Computed values

HSE06 on r2SCAN geometries gives O-site-doped ZnO (P63mc, [H]/([H]+[O]) = 2.78%, N_H = 1.2×10²¹ cm⁻³) (periodic array of neutral dopants, at the undoped r2SCAN lattice, site symmetry 3m, no spin-orbit coupling) (remark: this method missed its lab check; another form is close in energy, and other methods may prefer it) a c-axis optical effective mass of the undoped host at the same electron density in the rigid-band approximation of 0.435 m0 and a Drude effective mass transverse to the c axis of the dopant-free host with the same number of electrons in rigid bands of 0.453 m0.

LAK on r2SCAN geometries gives Sb-substituted 4H-SiC (P63mc, 2.08% of Si atoms replaced, dopant density 1.0×10²¹ cm⁻³) (periodic array of neutral dopants, site beside 4 C (hexagonal), at the undoped r2SCAN lattice, site symmetry 3m, no spin-orbit coupling) (remark: the same calculation in HSE06 missed its lab check; another form is close in energy, and other methods may prefer it) a c-axis optical effective mass of the undoped host at the same electron density in the rigid-band approximation of 0.625 m0 and a Drude effective mass transverse to the c axis of the dopant-free host with the same number of electrons in rigid bands of 0.387 m0.

r2SCAN meta-GGA gives Ga-site-doped GaN (P63mc, [Mg]/([Mg]+[Ga]) = 6.25%, N_Mg = 2.7×10²¹ cm⁻³) (periodic array of neutral dopants, at the undoped r2SCAN lattice, no spin-orbit coupling) (remark: the same calculation in HSE06 missed its lab check) a c-axis optical effective mass of the pure host with the Fermi level rigidly shifted to give the same hole density of 1.42 m0 and a rigid-band in-plane (⊥ c) optical effective mass of the undoped host at the same hole density of 1.44 m0.

r2SCAN meta-GGA gives Zn-doped GaN (P63mc, 1.39% of Ga sites substituted, 6.1×10²⁰ cm⁻³) (periodic array of neutral dopants, at the undoped r2SCAN lattice, no spin-orbit coupling) (remark: the same calculation in HSE06 missed its lab check) a c-axis optical effective mass of the pure host with the Fermi level rigidly shifted to give the same hole density of 1.53 m0 and a rigid-band in-plane (⊥ c) optical effective mass of the undoped host at the same hole density of 1.45 m0.

HSE06 on r2SCAN geometries gives InGaZnO4 (R3m) with Ta on 11.1% of the In sites (1.4×10²¹ cm⁻³) (crystal with Ga and Zn in separate layers, periodic array of neutral dopants, at the undoped r2SCAN lattice, no spin-orbit coupling) (remark: this method missed its lab check) a c-axis optical effective mass of the undoped host at the same electron density in the rigid-band approximation of 1.05 m0 and a Drude effective mass transverse to the c axis of the dopant-free host with the same number of electrons in rigid bands of 0.514 m0.

TASK on r2SCAN geometries predicts that O-doped GaN (P63mc, 1.39% of N sites substituted, 6.1×10²⁰ cm⁻³) (periodic array of neutral dopants, at the undoped r2SCAN lattice, no spin-orbit coupling) (remark: the same calculation in HSE06 missed its lab check) has a c-axis optical effective mass of the undoped host at the same electron density in the rigid-band approximation of 0.333 m0 and a Drude effective mass transverse to the c axis of the dopant-free host with the same number of electrons in rigid bands of 0.379 m0.

LAK on r2SCAN geometries predicts that 4H-SiC (P63mc) at a substitutional P doping level of 3.8×10²⁰/cm³ (0.781% of Si lattice sites) (periodic array of neutral dopants, site beside 4 C (quasi-cubic), at the undoped r2SCAN lattice, site symmetry 3m, no spin-orbit coupling) (remark: the same calculation in HSE06 missed its lab check; another form is close in energy, and other methods may prefer it) has a c-axis optical effective mass of the undoped host at the same electron density in the rigid-band approximation of 0.460 m0 and a Drude effective mass transverse to the c axis of the dopant-free host with the same number of electrons in rigid bands of 0.405 m0.

TASK on r2SCAN geometries predicts that SnO2 (P42/mnm) with H on 3.12% of the O sites (1.7×10²¹ cm⁻³) (periodic array of neutral dopants, at the undoped r2SCAN lattice, no spin-orbit coupling) (remark: the same calculation in HSE06 missed its lab check) has a c-axis optical effective mass of the undoped host at the same electron density in the rigid-band approximation of 0.406 m0 and a Drude effective mass transverse to the c axis of the dopant-free host with the same number of electrons in rigid bands of 0.490 m0.

r2SCAN on r2SCAN+rVV10 geometries predicts that 2H-MoSe2:Nb (P63/mmc, [Nb] = 6.7×10²⁰ cm⁻³, 4.17% of Mo sites) (bulk layered crystal, periodic array of neutral dopants, at the undoped r2SCAN+rVV10 lattice, no spin-orbit coupling) (remark: the same calculation in HSE06 missed its lab check) has a c-axis optical effective mass of the pure host with the Fermi level rigidly shifted to give the same hole density of 1.31 m0 and a rigid-band in-plane (⊥ c) optical effective mass of the undoped host at the same hole density of 0.895 m0.

HSE06 on r2SCAN geometries gives Mg-doped GaN (P63mc, 2.08% of Ga sites substituted, 9.2×10²⁰ cm⁻³) (periodic array of neutral dopants, at the undoped r2SCAN lattice, no spin-orbit coupling) (remark: this method missed its lab check) a c-axis optical effective mass of the pure host with the Fermi level rigidly shifted to give the same hole density of 1.37 m0 and a rigid-band in-plane (⊥ c) optical effective mass of the undoped host at the same hole density of 1.38 m0.

TASK on r2SCAN geometries predicts that Zn-site-doped InGaZnO4 (R3m, Ge/(Ge + Zn) = 6.25 at.%, N_Ge = 7.7×10²⁰ cm⁻³) (crystal with Ga and Zn in separate layers, periodic array of neutral dopants, at the undoped r2SCAN lattice, no spin-orbit coupling) (remark: the same calculation in HSE06 missed its lab check) has a c-axis optical effective mass of the undoped host at the same electron density in the rigid-band approximation of 0.655 m0 and a Drude effective mass transverse to the c axis of the dopant-free host with the same number of electrons in rigid bands of 0.456 m0.

TASK on r2SCAN geometries gives Si3Ge (P-4m2) with B on 6.25% of the Ge sites (7.5×10²⁰ cm⁻³) (ordered alloy, periodic array of neutral dopants, at the undoped r2SCAN lattice, no spin-orbit coupling) (remark: the same calculation in HSE06 missed its lab check) a c-axis optical effective mass of the pure host with the Fermi level rigidly shifted to give the same hole density of 0.314 m0 and a rigid-band in-plane (⊥ c) optical effective mass of the undoped host at the same hole density of 0.315 m0.

HSE06 on r2SCAN+rVV10 geometries gives 2H-WS2:Nb (P63/mmc, [Nb] = 5.7×10²⁰ cm⁻³, 3.12% of W sites) (bulk layered crystal, periodic array of neutral dopants, at the undoped r2SCAN+rVV10 lattice, no spin-orbit coupling) (remark: this method missed its lab check) a c-axis optical effective mass of the pure host with the Fermi level rigidly shifted to give the same hole density of 0.861 m0 and a rigid-band in-plane (⊥ c) optical effective mass of the undoped host at the same hole density of 0.659 m0.

r2SCAN meta-GGA predicts that Zn-site-doped ZnO (P63mc, [Y]/([Y]+[Zn]) = 6.25%, N_Y = 2.6×10²¹ cm⁻³) (periodic array of neutral dopants, at the undoped r2SCAN lattice, no spin-orbit coupling) (remark: the same calculation in HSE06 missed its lab check) has a c-axis optical effective mass of the undoped host at the same electron density in the rigid-band approximation of 0.570 m0 and a Drude effective mass transverse to the c axis of the dopant-free host with the same number of electrons in rigid bands of 0.592 m0.

r2SCAN on r2SCAN+rVV10 geometries gives 2H-MoS2 (P63/mmc) with V on 12.5% of the Mo sites (2.3×10²¹ cm⁻³) (bulk layered crystal, periodic array of neutral dopants, at the undoped r2SCAN+rVV10 lattice, no spin-orbit coupling) (remark: the same calculation in HSE06 missed its lab check) a c-axis optical effective mass of the pure host with the Fermi level rigidly shifted to give the same hole density of 1.17 m0 and a rigid-band in-plane (⊥ c) optical effective mass of the undoped host at the same hole density of 0.885 m0.

LAK on r2SCAN geometries predicts that N-site-doped GaN (P63mc, [O]/([O]+[N]) = 6.25%, N_O = 2.7×10²¹ cm⁻³) (periodic array of neutral dopants, at the undoped r2SCAN lattice, no spin-orbit coupling) (remark: the same calculation in HSE06 missed its lab check) has a c-axis optical effective mass of the undoped host at the same electron density in the rigid-band approximation of 0.583 m0 and a Drude effective mass transverse to the c axis of the dopant-free host with the same number of electrons in rigid bands of 0.649 m0.

HSE06 on r2SCAN geometries gives Zn-site-doped ZnO (P63mc, [Si]/([Si]+[Zn]) = 6.25%, N_Si = 2.6×10²¹ cm⁻³) (periodic array of neutral dopants, at the undoped r2SCAN lattice, no spin-orbit coupling) (remark: this method missed its lab check) a c-axis optical effective mass of the undoped host at the same electron density in the rigid-band approximation of 0.639 m0 and a Drude effective mass transverse to the c axis of the dopant-free host with the same number of electrons in rigid bands of 0.683 m0.

TASK on r2SCAN+rVV10 geometries gives 2H-MoS2:Ta (P63/mmc, [Ta] = 3.7×10²⁰ cm⁻³, 2% of Mo sites) (bulk layered crystal, periodic array of neutral dopants, at the undoped r2SCAN+rVV10 lattice, no spin-orbit coupling) (remark: the same calculation in HSE06 missed its lab check) a c-axis optical effective mass of the pure host with the Fermi level rigidly shifted to give the same hole density of 0.874 m0 and a rigid-band in-plane (⊥ c) optical effective mass of the undoped host at the same hole density of 0.703 m0.

r2SCAN meta-GGA predicts that InGaZnO4 (R3m) with Zr on 6.25% of the Zn sites (7.7×10²⁰ cm⁻³) (crystal with Ga and Zn in separate layers, periodic array of neutral dopants, at the undoped r2SCAN lattice, no spin-orbit coupling) (remark: the same calculation in HSE06 missed its lab check) has a c-axis optical effective mass of the undoped host at the same electron density in the rigid-band approximation of 0.606 m0 and a Drude effective mass transverse to the c axis of the dopant-free host with the same number of electrons in rigid bands of 0.458 m0.

r2SCAN meta-GGA gives 4H-SiC (P63mc) with P on 2.08% of the C sites (1.0×10²¹ cm⁻³) (periodic array of neutral dopants, site beside 4 Si (hexagonal), at the undoped r2SCAN lattice, site symmetry 3m, no spin-orbit coupling) (remark: the same calculation in HSE06 missed its lab check; another form is close in energy, and other methods may prefer it) a c-axis optical effective mass of the undoped host at the same electron density in the rigid-band approximation of 0.613 m0 and a Drude effective mass transverse to the c axis of the dopant-free host with the same number of electrons in rigid bands of 0.374 m0.

r2SCAN meta-GGA gives Y-substituted InGaZnO4 (R3m, 25% of the Zn sublattice, 3.1×10²¹ cm⁻³) (crystal with Ga and Zn in separate layers, periodic array of neutral dopants, at the undoped r2SCAN lattice, no spin-orbit coupling) (remark: the same calculation in HSE06 missed its lab check) a c-axis optical effective mass of the undoped host at the same electron density in the rigid-band approximation of 1.01 m0 and a Drude effective mass transverse to the c axis of the dopant-free host with the same number of electrons in rigid bands of 0.561 m0.

r2SCAN meta-GGA predicts that Si3Ge (P-4m2) with In on 12.5% of the Ge sites (1.5×10²¹ cm⁻³) (ordered alloy, periodic array of neutral dopants, at the undoped r2SCAN lattice, no spin-orbit coupling) (remark: the same calculation in HSE06 missed its lab check) has a c-axis optical effective mass of the pure host with the Fermi level rigidly shifted to give the same hole density of 0.374 m0 and a rigid-band in-plane (⊥ c) optical effective mass of the undoped host at the same hole density of 0.373 m0.

TASK on r2SCAN geometries gives Si3Ge:Al (P-4m2, [Al] = 7.5×10²⁰ cm⁻³, 2.08% of Si sites) (ordered alloy, periodic array of neutral dopants, site beside 2 Si and 2 Ge, at the undoped r2SCAN lattice, site symmetry mm2, no spin-orbit coupling) (remark: the same calculation in HSE06 missed its lab check; another form is close in energy, and other methods may prefer it) a c-axis optical effective mass of the pure host with the Fermi level rigidly shifted to give the same hole density of 0.314 m0 and a rigid-band in-plane (⊥ c) optical effective mass of the undoped host at the same hole density of 0.315 m0.

TASK on r2SCAN geometries gives Zn-site-doped ZnO (P63mc, [Mo]/([Mo]+[Zn]) = 2.78%, N_Mo = 1.2×10²¹ cm⁻³) (periodic array of neutral dopants, at the undoped r2SCAN lattice, site symmetry 3m, no spin-orbit coupling) (remark: the same calculation in HSE06 missed its lab check; dopant states pin the Fermi level, so the carrier count is an estimate) a c-axis optical effective mass of the undoped host at the same electron density in the rigid-band approximation of 0.508 m0 and a Drude effective mass transverse to the c axis of the dopant-free host with the same number of electrons in rigid bands of 0.530 m0.